Calculated properties

At the r2SCAN+rVV10 with HSE06 band edges level, R-3c Al2O3(11-23) on Fm-3m LiCl(100) shows a valence-band edge of Al2O3 above that of LiCl of -0.0413 eV and a conduction-band edge of Al2O3 above that of LiCl of 0.261 eV.
According to r2SCAN+rVV10, a hexagonal CdS(11-20)/CdTe(110) junction has a work of separation per unit area of 0.216 J/m^2, a minimum distance across the interface d_min of 2.61 Å and a dipole potential step across the interface of 0.117 eV.
According to r2SCAN+rVV10, a ZnSe2(110)/AgGaTe2(110) junction has a work of separation per unit area of 0.561 J/m^2, a minimum distance across the interface d_min of 2.48 Å and a dipole potential step across the interface of -0.0317 eV.
At the r2SCAN+rVV10 with HSE06 band edges level, F-43m LiZnP(110) on Pcca BiGaO3(001) shows a valence-band edge of LiZnP above that of BiGaO3 of 2.41 eV and a conduction-band edge of LiZnP above that of BiGaO3 of 1.32 eV.
According to r2SCAN+rVV10, a ThCl4(001)/RbI(100) junction has a work of separation per unit area of 0.259 J/m^2, a minimum distance across the interface d_min of 3.19 Å and a dipole potential step across the interface of 0.303 eV.
At the r2SCAN+rVV10 with HSE06 band edges level, a Bi(0001)/PbWO4(001) stack shows an n-type Schottky barrier height of 0.953 eV.
According to r2SCAN+rVV10 with HSE06 band edges, Nd2O2Se(01-11) grown on LaOF(100), coincidence cell 3 (remark: 4f levels left out) has a valence-band edge of Nd2O2Se above that of LaOF of 2.24 eV and a conduction-band edge of Nd2O2Se above that of LaOF of -1.17 eV.
According to r2SCAN+rVV10, a NbSe2(0001)/Bi2O2Se(101) junction has a minimum distance across the interface d_min of 3.19 Å and a dipole potential step across the interface of 1.10 eV.
According to r2SCAN+rVV10, a Ga2AsP(100) [zincblende (110)]/Ba2ZnN2(101) junction has a work of separation per unit area of 0.696 J/m^2, a minimum distance across the interface d_min of 1.89 Å and a dipole potential step across the interface of 2.83 eV.
According to r2SCAN+rVV10 with HSE06 band edges, R-3m Sr3V2O8(01-12) on P42/mnm MgH2(100) has a valence-band edge of Sr3V2O8 above that of MgH2 of -1.12 eV and a conduction-band edge of Sr3V2O8 above that of MgH2 of -0.765 eV.
According to r2SCAN+rVV10, a Fe(110)/Cr3C2(001) junction, coincidence cell 2 has a minimum distance across the interface d_min of 2.20 Å.
At the r2SCAN+rVV10 with HSE06 band edges level, Y2SiO5(10-1) grown on HfGeO4(112) shows a valence-band edge of Y2SiO5 above that of HfGeO4 of -0.869 eV and a conduction-band edge of Y2SiO5 above that of HfGeO4 of -0.552 eV.
At the r2SCAN+rVV10 level, a CaCd2P2(0001)/Ca2AsI(0001) junction shows a work of separation per unit area of 0.223 J/m^2, a minimum distance across the interface d_min of 3.12 Å and a dipole potential step across the interface of 0.721 eV.
According to r2SCAN+rVV10, a LuNiSb(110)/SiC(110) [F-43m] junction has a work of separation per unit area of 2.71 J/m^2, a minimum distance across the interface d_min of 2.03 Å and a dipole potential step across the interface of -1.22 eV.
At the r2SCAN+rVV10 level, I41/a SrWO4(101) on R-3m KLuS2(0001), fit 2 shows a work of separation per unit area of 0.782 J/m^2, a minimum distance across the interface d_min of 2.53 Å and a dipole potential step across the interface of 1.63 eV.
According to r2SCAN+rVV10, a Ca3BiN(100)/Mg2SiO4(010) junction has a work of separation per unit area of 1.93 J/m^2, a minimum distance across the interface d_min of 2.14 Å and a dipole potential step across the interface of -1.20 eV.